We ran PBEsol on SnSi<sub>2</sub>O<sub>6</sub> (C2) (constrained to the GeSi<sub>2</sub>O<sub>6</sub> lattice) and found that its hole mass (harmonic mean over directions) is 2.634 m_e.
When CaI<sub>2</sub> (calcium iodide) (Pnnm) is calculated with PBE0, the calculated smallest direct gap is 5.271 eV.
We ran rVV10 on Zr2NbCN2 (Pm) and found that its volume is 13.2 Å³ per atom.
When Ti8Si5Ge3 (Cm) is calculated with LDA, the calculated band gap is 0.00 eV.